Calculated properties

According to PBEsol+U, a sheet of AmOBr (+2.25% biaxial strain in its plane) has an IP of 6.63 eV.

At the PBEsol level, a freestanding sheet of GaB₃N₂P₂ (uniaxially strained in-plane by +2%, normal to a shortest lattice vector, remaining dimensions unchanged) (remark: doubtful) shows an IP of 5.14 eV.

At the r2SCAN+rVV10 level, a freestanding sheet of GeBi₂Se₄ (remark: doubtful) shows an IP of 4.98 eV.

According to PBEsol, a freestanding sheet of CoCrS₂Br₂ (-2% uniaxial strain along the shortest lattice vector) has an IP of 5.62 eV.

At the PBEsol level, a freestanding sheet of ordered BiOCl₀.₅Br₀.₅ (remark: doubtful) shows an IP of 7.27 eV.

At the r2SCAN+D3(BJ) level, a sheet of CdCl2 shows an IP of 8.34 eV.

At the LDA level, a freestanding sheet of SnHgSe₂ (remark: doubtful) shows an IP of 5.04 eV.

According to r2SCAN+rVV10, a sheet of SnSeTe (+1% biaxial strain in its plane) has an IP of 5.73 eV.

According to PBEsol, a freestanding sheet of As₅P (remark: doubtful) has an IP of 4.10 eV.

At the r2SCAN-L level, a freestanding sheet of ordered ZrS₁.₅Se₀.₅ shows an IP of 6.26 eV.

At the HSE06 level, a sheet of Sn2SeTe (-2.4% biaxial strain in its plane) shows an IP of 3.86 eV.

According to PBEsol, a freestanding sheet of ordered PtS₀.₅Se₁.₅ (remark: doubtful) has an IP of 5.96 eV.

At the PBEsol level, a sheet of GeSb2Te4 (+2% uniaxial strain along a shortest lattice vector) (remark: doubtful) shows an IP of 5.09 eV.

According to r2SCAN, a freestanding sheet of SnInSbTe₄ (remark: doubtful) has an IP of 5.32 eV.

At the r2SCAN level, a freestanding sheet of indium monoselenide (+1.6% uniaxial strain along the shortest lattice vector, other dimensions fixed) shows an IP of 6.17 eV.

At the LDA level, a freestanding sheet of SnInBiTe₄ (+3% uniaxial strain along the shortest lattice vector) (remark: doubtful) shows an IP of 5.24 eV.

According to PBEsol, a sheet of WSSe (remark: doubtful) has an IP of 5.81 eV.

At the PBEsol level, a sheet of Ge2SeTe (-1.5% biaxial strain in its plane) (remark: doubtful) shows an IP of 3.95 eV.

According to r2SCAN, a freestanding sheet of ordered AsSbS₀.₅Te₂.₅ has an IP of 4.64 eV.

According to N12-SX, a freestanding sheet of ordered Hf₀.₂₅Zr₀.₂₅Ti₀.₅Se₂ (uniaxial strain ε_yy = +0.5%, y in-plane and ⊥ shortest lattice vector) has an IP of 5.65 eV.

At the LDA level, a freestanding sheet of magnesium chloride (-0.5% equibiaxial in-plane strain) shows an IP of 8.30 eV.

According to PBEsol, a freestanding sheet of ordered GaTe₀.₂₅Se₀.₂₅S₀.₅ (-1.5% uniaxial strain along the shortest lattice vector) (remark: doubtful) has an IP of 5.38 eV.

According to PBE0@PBE, a freestanding sheet of tin selenide (+6% equibiaxial in-plane strain) has an IP of 5.46 eV.

According to PBEsol, a freestanding sheet of B₂NSb has an IP of 4.54 eV.

According to r2SCAN+rVV10, a freestanding sheet of BiSbSe₃ has an IP of 5.74 eV.

At the PBE0@PBE level, a sheet of Bi2Te3 shows an IP of 5.92 eV.

At the r2SCAN level, a sheet of Sn2S3Se shows an IP of 6.61 eV.

At the PBEsol level, a freestanding sheet of ordered PbS₀.₅Se₀.₅ (remark: doubtful) shows an IP of 4.32 eV.

According to rSCAN, a freestanding sheet of ordered In₀.₇₅Ga₀.₂₅Te (+1.5% uniaxial strain along the shortest lattice vector, other dimensions fixed) has an IP of 5.65 eV.

According to PBEsol+SOC, a freestanding sheet of CeNI has an IP of 5.76 eV.

At the HISS level, a freestanding sheet of ordered W₀.₅Mo₀.₅S₁.₅Se₀.₅ (uniaxially strained in-plane by +2%, normal to a shortest lattice vector, remaining dimensions unchanged) (remark: doubtful) shows an IP of 6.51 eV.

According to r2SCAN, a freestanding sheet of Sn₃TeSeS₄ (remark: doubtful) has an IP of 6.34 eV.